interstitial B at the coincidence interface of Al-terminated θ-CuAl2(001) with Ta-terminated WC-type TaN(0001), one solute atom per 1.08 nm², matched at 3:15 surface cells, rotated by 15°, TaN strained by 0.1% and -3.7%; GGA-PBEsol (remark: not checked against measurements; an idealized interface, with no sites tried inside the TaN); minimum segregation energy over all sites, referenced to an interstitial site in bulk CuAl2 (negative = attractive) -0.69 eV
interstitial B at the coincidence interface of Al-terminated θ-CuAl2(001) with Ti(0001), one solute atom per 1.08 nm², matched at 3:15 surface cells, rotated by 15°, Ti strained by 0.1% and -3.6%; r²SCAN (remark: not checked against measurements; an idealized interface, with no sites tried inside the Ti; the partner has distorted; may depend strongly on the coverage; the host has moments that may be an artifact; the interface was relaxed in a higher electronic state); minimum segregation energy over all sites, referenced to an interstitial site in bulk CuAl2 (negative = attractive) -2.21 eV